Simulation summary

Calculations on silver hexacyanocobaltate (C2/m) with HSE06 hybrid DFT yield a calculated direct gap Eg^dir of 4.73 eV.